Computed values

SevenNet-l3i5 (machine-learned potential) run on triclinic ordered Hf0.25Ti0.25Zr0.5O2 (space group P1) finished: energy of mixing from HfZrO4 and TiZrO4 in the P21 structure = -2.654 meV/atom